Computed values

Q: What does r²SCAN give for PtAl₂ (platinum dialuminide) (#225) (cubic fluorite phase, [210] tensile loading, zero lateral and shear stresses) (remark: past the first instability in r2SCAN)?
A: The d_min(Al–Al) at peak stress (neighbor pairs of the unstrained lattice) is 2.66 Å, the maximum Al-Al distance at maximum stress among pairs that are neighbors at zero strain is 3.89 Å, the smallest platinum–aluminum separation at maximum stress between atoms that were neighbours at zero strain is 2.56 Å and the longest Pt-Al distance at maximum stress among pairs that are neighbours in the undeformed lattice is 2.92 Å.

Task: estimate the r2SCAN+rVV10//rev-vdW-DF2 result for the decomposition of Rh(CO)₂* to Rh(CO)* + CO* on Al(CH₃)-covered Al/Rh-terminated RhAl(110) at 5.9 Al(CH₃)/nm² (cell cross-section 1.01 nm^2) (remark: this method puts whole depositions too far uphill; the layer rearranges into a higher form than its reference, and a lower one may exist).
Answer: reaction energy with each species adsorbed separately -0.75 eV